At the DFT (r2SCAN) level, a Ga atom (neighbours O at 1.83, 1.84 and 1.92 Å; nearest metal Ga at 3.22 Å; 1.9 Å from the defect) with the most spin in its sphere at an O vacancy (charge +1; the missing O was bonded to 3 Ga; nearest metals Ga at 1.9 Å, Ga at 2.2 Å, Ga at 2.2 Å, Ga at 3.3 Å and In at 3.3 Å) in a-In-Ga-O (cation ratio In:Ga = 1:1) (remark: not checked against measurements; a learned potential made the glass; it may ionize in a larger cell; this method's Ga and In couplings were 30 to 70% too small in two measured radicals; the isotropic part lacks core polarization; this form is never the stable one in HSE06) shows an isotropic ⁶⁹Ga hyperfine coupling of 1859 MHz, a principal ⁶⁹Ga hyperfine value (smallest in size) of 1803 MHz, a principal ⁶⁹Ga hyperfine value (middle in size) of 1806 MHz and a principal ⁶⁹Ga hyperfine value (largest in size) of 1968 MHz.

According to DFT (r2SCAN), a Ga atom (neighbours O at 1.82, 1.85 and 1.86 Å; nearest metal Zn at 3.05 Å; 3.14 Å from the defect) with the most spin in its sphere at an O vacancy (charge +1; the missing O was bonded to 2 In and 1 Ga; nearest metals In at 2.4 Å, In at 2.5 Å, Ga at 3.1 Å, Ga at 3.1 Å and In at 3.5 Å) in amorphous InGaZnO<sub>4</sub> with a low mass density of 5.24 g cm⁻³ (remark: not checked against measurements; a learned potential made the glass; this method's Ga and In couplings were 30 to 70% too small in two measured radicals; the isotropic part lacks core polarization; this form is never the stable one in HSE06) has an isotropic ⁶⁹Ga hyperfine coupling of 1933 MHz, a principal ⁶⁹Ga hyperfine value (smallest in size) of 1864 MHz, a principal ⁶⁹Ga hyperfine value (middle in size) of 1867 MHz and a principal ⁶⁹Ga hyperfine value (largest in size) of 2069 MHz.